Calculated properties

Q: What does r2SCAN+D3(BJ) give for GaSeF (space group P2_1/m, #11)?
A: The mean electron mass is 0.38 electron masses.

Task: estimate the DFT (LDA) result for Ca2MgTeO6 (space group C2/m).
Answer: mean electron mass 0.52 electron masses

Task: estimate the HISS result for cadmium mercury zinc telluride (Cd2HgZnTe4) (space group Pm, #6).
Answer: mean electron mass 0.10 electron masses

Task: estimate the rSCAN result for Mg3HgSe2Te2 (space group R3m, #160).
Answer: mean electron mass 0.12 electron masses